Calculated properties

r²SCAN predicts that GdI4 [C2/m] has a volume of 62.2 Å³ per atom.